Computed values

InGaN2 [Pmc21]
functional: DFT-r2SCAN
maximum thickness-shear-mode (TSM) coupling coefficient k²: 4.3 %
maximum e31,f: 0.90 C m⁻²
maximum energy harvesting figure of merit: 7.2 GPa

gamma-Ag3SI
functional: DFT-r2SCAN
maximum thickness-shear-mode (TSM) coupling coefficient k²: 3.3 %
maximum e31,f: 0.44 C m⁻²
maximum energy harvesting figure of merit: 1.5 GPa

Cu2In2O5 [Pna21]
functional: r2SCAN and HSE06
maximum thickness-shear-mode (TSM) coupling coefficient k²: 0.0 %
maximum e31,f: 0.09 C m⁻²
maximum energy harvesting figure of merit: 0.08 GPa

BaSrAuP [F-43m]
functional: r2SCAN+rVV10 and r2SCAN
maximum thickness-shear-mode (TSM) coupling coefficient k²: 0.6 %
maximum e31,f: 0.25 C m⁻²
maximum energy harvesting figure of merit: 0.22 GPa

SrSe3 [P-421m]
functional: r2SCAN+rVV10 and r2SCAN
maximum thickness-shear-mode (TSM) coupling coefficient k²: 1.4 %
maximum e31,f: 0.23 C m⁻²
maximum energy harvesting figure of merit: 0.36 GPa

Bi2MgSnO6 [R3]
functional: DFT-r2SCAN
maximum thickness-shear-mode (TSM) coupling coefficient k²: 49.3 %
maximum e31,f: 4.88 C m⁻²
maximum energy harvesting figure of merit: 42.2 GPa

BaAg2SiSeS3 [P1]
functional: DFT-r2SCAN
maximum thickness-shear-mode (TSM) coupling coefficient k²: 1.4 %
maximum e31,f: 0.33 C m⁻²
maximum energy harvesting figure of merit: 0.85 GPa

sulvanite-type Cu3TaS4 [P-43m]
functional: DFT-r2SCAN
maximum thickness-shear-mode (TSM) coupling coefficient k²: 0.9 %
maximum e31,f: 0.13 C m⁻²
maximum energy harvesting figure of merit: 0.3 GPa

NiIrSbO6 [P42nm]
functional: r2SCAN+U and HSE06
maximum thickness-shear-mode (TSM) coupling coefficient k²: 0.2 %
maximum e31,f: 0.22 C m⁻²
maximum energy harvesting figure of merit: 0.37 GPa

SrCaZnAs2 [Cmc21]
functional: r2SCAN+rVV10 and r2SCAN
maximum thickness-shear-mode (TSM) coupling coefficient k²: 18.2 %
maximum e31,f: 1.37 C m⁻²
maximum energy harvesting figure of merit: 11.0 GPa

V3S5 [P1]
functional: r2SCAN+U and PBEsol+U
maximum thickness-shear-mode (TSM) coupling coefficient k²: 7.3 %
maximum e31,f: 1.34 C m⁻²
maximum energy harvesting figure of merit: 3.6 GPa

CdAlBiTe [R3m]
functional: r2SCAN+rVV10 and r2SCAN
maximum thickness-shear-mode (TSM) coupling coefficient k²: 0.2 %
maximum e31,f: 0.07 C m⁻²
maximum energy harvesting figure of merit: 0 GPa

In2S3 [I41md]
functional: r2SCAN+rVV10 and r2SCAN
maximum thickness-shear-mode (TSM) coupling coefficient k²: 3.5 %
maximum e31,f: 0.24 C m⁻²
maximum energy harvesting figure of merit: 0.98 GPa

MgZnO2 [P3m1]
functional: DFT-r2SCAN
maximum thickness-shear-mode (TSM) coupling coefficient k²: 21.7 %
maximum e31,f: 1.47 C m⁻²
maximum energy harvesting figure of merit: 27.1 GPa

Ba3Lu4O9 [R32]
functional: DFT-r2SCAN
maximum thickness-shear-mode (TSM) coupling coefficient k²: 0.1 %
maximum e31,f: 0.26 C m⁻²
maximum energy harvesting figure of merit: 0.4 GPa

BaAg2SiSe2S2 [C2]
functional: r2SCAN+rVV10 and r2SCAN
maximum thickness-shear-mode (TSM) coupling coefficient k²: 3.1 %
maximum e31,f: 0.29 C m⁻²
maximum energy harvesting figure of merit: 0.7 GPa

SrCaTeSe [R3m]
functional: r2SCAN+rVV10 and r2SCAN
maximum thickness-shear-mode (TSM) coupling coefficient k²: 0.2 %
maximum e31,f: 0.06 C m⁻²
maximum energy harvesting figure of merit: 0.04 GPa

Sr4LaMn5O13 [Pm]
functional: r2SCAN+U and HSE06
maximum thickness-shear-mode (TSM) coupling coefficient k²: 0.1 %
maximum e31,f: 0.14 C m⁻²
maximum energy harvesting figure of merit: 0.11 GPa

Mn2FeTaO6 [R3]
functional: r2SCAN+U and HSE06
maximum thickness-shear-mode (TSM) coupling coefficient k²: 9.0 %
maximum e31,f: 1.30 C m⁻²
maximum energy harvesting figure of merit: 7.1 GPa

ZrSnSe4 [Imm2]
functional: r2SCAN+rVV10 and r2SCAN
maximum thickness-shear-mode (TSM) coupling coefficient k²: 7.1 %
maximum e31,f: 0.39 C m⁻²
maximum energy harvesting figure of merit: 1.7 GPa

KNaGeO3 [Pna21]
functional: DFT-r2SCAN
maximum thickness-shear-mode (TSM) coupling coefficient k²: 13.0 %
maximum e31,f: 0.74 C m⁻²
maximum energy harvesting figure of merit: 5.6 GPa

Ca2GeSiN4 [I-4]
functional: DFT-r2SCAN
maximum thickness-shear-mode (TSM) coupling coefficient k²: 27.7 %
maximum e31,f: 3.38 C m⁻²
maximum energy harvesting figure of merit: 66.6 GPa

SrAu2F8 [I422]
functional: DFT-r2SCAN
maximum thickness-shear-mode (TSM) coupling coefficient k²: 0.0 %
maximum e31,f: 0.02 C m⁻²
maximum energy harvesting figure of merit: 0.01 GPa

BeCdGe2As4 [I-4]
functional: DFT-r2SCAN
maximum thickness-shear-mode (TSM) coupling coefficient k²: 0.2 %
maximum e31,f: 0.17 C m⁻²
maximum energy harvesting figure of merit: 0.23 GPa

Au2O(SeO3)2 [Pba2]
functional: r2SCAN+rVV10 and r2SCAN
maximum thickness-shear-mode (TSM) coupling coefficient k²: 4.6 %
maximum e31,f: 0.29 C m⁻²
maximum energy harvesting figure of merit: 2.0 GPa

Sc3AlO6 [Cmc21]
functional: DFT-r2SCAN
maximum thickness-shear-mode (TSM) coupling coefficient k²: 2.7 %
maximum e31,f: 0.56 C m⁻²
maximum energy harvesting figure of merit: 2.2 GPa

Zr2Ni2GaBi [I-42d]
functional: DFT-r2SCAN
maximum thickness-shear-mode (TSM) coupling coefficient k²: 0.1 %
maximum e31,f: 0.10 C m⁻²
maximum energy harvesting figure of merit: 0.04 GPa

Ni3B7O13I [F-43c]
functional: r2SCAN+U and HSE06
maximum thickness-shear-mode (TSM) coupling coefficient k²: 30.9 %
maximum e31,f: 3.47 C m⁻²
maximum energy harvesting figure of merit: 48.3 GPa

AlAsO4 [P3121]
functional: DFT-r2SCAN
maximum thickness-shear-mode (TSM) coupling coefficient k²: 4.2 %
maximum e31,f: 0.28 C m⁻²
maximum energy harvesting figure of merit: 1.8 GPa

Ba3Fe2PtO9 [P63mc]
functional: PBEsol+U
maximum thickness-shear-mode (TSM) coupling coefficient k²: 2.1 %
maximum e31,f: 0.48 C m⁻²
maximum energy harvesting figure of merit: 0.86 GPa

SrCrIrO6 [P312]
functional: r2SCAN+U and HSE06
maximum thickness-shear-mode (TSM) coupling coefficient k²: 0.6 %
maximum e31,f: 0.35 C m⁻²
maximum energy harvesting figure of merit: 0.91 GPa

Li7SbO6 [R3]
functional: DFT-r2SCAN
maximum thickness-shear-mode (TSM) coupling coefficient k²: 6.1 %
maximum e31,f: 0.66 C m⁻²
maximum energy harvesting figure of merit: 5.6 GPa